Calculated properties

* CdMg<sub>2</sub>O<sub>3</sub> in P-3m1: hybrid DFT (HSE06) net moment 0.00 μB per atom
* double perovskite YBa<sub>2</sub>SbO<sub>6</sub>: DFT (r2SCAN) net moment 0.00 μB per atom
* Zr<sub>6</sub>ZnN<sub>4</sub> in Cmcm, neutral vacant N site, N-rich: DFT (r2SCAN) defect formation energy 3.65 eV
* ordered CaW<sub>0.125</sub>Mo<sub>1.875</sub>O<sub>4</sub> in C2: r²SCAN+U energy of formation -2.34 eV per atom